Simulation summary

PET-OMat-S (machine-learned potential) gives Al₇P₂As₅ (R3m) a bulk modulus of 71 GPa.
SevenNet-l3i5 (machine-learned potential) gives intermetallic Y₆PbSn (P4/mmm) a bulk modulus of 46 GPa.
DFT (PBE) gives intermetallic TiAg (Pm3̄m) a bulk modulus of 110 GPa.
SevenNet-l3i5 (machine-learned potential) predicts that ordered Mg₀.₅Cd₀.₂₅Zn₀.₂₅Se (C2/m) has a bulk modulus of 65 GPa.
MACE-MPA-0 (machine-learned potential) predicts that ordered AlP₀.₆As₀.₄ (R3m) has a bulk modulus of 91 GPa.
EAM (force field) gives intermetallic PtNiAl (P3m1) (remark: doubtful: it relaxed to a cell whose proportions differ from the given one's by over 8%) a bulk modulus of 155 GPa.
SevenNet-0 (machine-learned potential) gives ScGaAl2N4 (P3m1) a bulk modulus of 177 GPa.
MACE-MPA-0+D3(BJ) (machine-learned potential) predicts that Ga4AlAs5 (I-4m2) has a bulk modulus of 77 GPa.